Computed values

1. diamond cubic Si (space group Fd-3m), Ga on Si's site next to interstitial Li, charge 0, C3v symmetry: PBEsol at r2SCAN's lattice d(Li–Ga) at the defect (64-atom host supercell, 1 k-point) 2.392 Å